SrCdSn (P-62m) by r2SCAN -> net magnetic moment μ 0.0 μB per atom
Y2PtAs2 (P6_3/mmc) by r2SCAN -> formation energy -1.5 eV per atom
Li3CrH5 (P4/mbm) by r2SCAN -> computed electronic band gap 0.0 eV
Ag3TaSe4 (I-42m) by vdW-DF-cx -> formation energy -0.3 eV per atom
ZrMn2B2C (Cmmm) by PBE -> formation energy -0.5 eV per atom
NaSiBO4 (I-4) by DD-r2SCANH -> computed electronic band gap 10.4 eV
TiSBr (P3m1) by r2SCAN+rVV10 (remark: the magnetic order is undecided) -> energy by which FM order is favored over the best competing order 3 meV per magnetic atom
CrO(OH)2 (P1) by r2SCAN -> density ρ 3.59 g/cc, energy above the lowest-energy combination of other phases 88 meV/atom, cohesive energy (E_coh) 4.31 eV per atom
Cu3TiO4 (P-1) by r2SCAN -> net magnetic moment μ 0.0 μB per atom
Cu3TaTe2Se2 (Cmm2) by HSE06 -> computed electronic band gap 1.8 eV
NaCl-type baria by r2SCAN, Reuss's bound at 300 K -> bulk modulus in the Reuss approximation at T = 300 K from the r2SCAN meta-GGA 71.5 GPa [experimental value: bulk modulus = 74.06 GPa (298 K, isothermal)]
Ba4MnO5 (Pmmn) by r2SCAN -> net magnetic moment μ 0.0 μB per atom
GeSi2As (P-3m1) by r2SCAN -> average volume per atom 23 Å3/atom
CaBeSbH (P3m1) by HSE06 -> computed minimum direct band gap 2.51 eV, density ρ 4.14 g/cc, energy above the lowest-energy combination of other phases -100 meV/atom
PrBO3 (Pnma) by r2SCAN+rVV10 -> formation energy -3.3 eV per atom
ThMn2CoGe (I4mm) by r2SCAN -> formation energy -0.3 eV per atom
Li3Co2O5 (C2) by r2SCAN+U -> net magnetic moment μ 0.0 μB per atom
LiOsO3 (lithium osmate) (Pnma) by r2SCAN -> largest atomic magnetic moment 1.04 Bohr magnetons, magnetic polarization J 0.00 T, energy by which FM order is favored over the best competing order -202 meV per magnetic atom
CoS (F-43m), double counting: following, kelvin: 600 by PBEsol+DMFT at 600 K, paramagnetic -> Eg (DMFT, paramagnetic) 1.7 eV, maximum persistent local moment μ_loc (one Cartesian component, paramagnetic DMFT) 2.7 Bohr magnetons, largest DMFT instantaneous local moment m_inst along the spin quantisation axis 2.76 Bohr magnetons
FeCo7 (R-3m) by r2SCAN -> computed electronic band gap 0.0 eV
Rh2NbGa (Fm-3m) by r2SCAN -> largest atomic magnetic moment 0.39 Bohr magnetons, magnetic polarization J 0.21 T, magnitude of the spin polarisation of the Fermi-level density of states 14 %, energy by which FM order is favored over the best competing order 6 meV per magnetic atom
BaInHO2 (P4/mmm) by r2SCAN -> formation energy -1.8 eV per atom
NaLi5(CO3)3 (Pm) by HSE06 -> formation energy -1.9 eV per atom
LiMg2AlF8 (Cmm2) by r2SCAN -> formation energy -3.7 eV per atom